crystal & symmetry & case & functional & remark & transition level above valence band (+6/+2) [eV] & transition level below conduction band (+6/+2) [eV] \\
\hline
ceria (CeO2) & Fm-3m & Pt on Ce's site & hybrid DFT (HSE06) & spin-orbit coupling matters here, and is left out; less sure for a partly filled d or f shell; r2SCAN misplaces the host's 4f levels; an unsure finite-size correction; the host's gap may be too narrow & 1.18 & 2.44 \\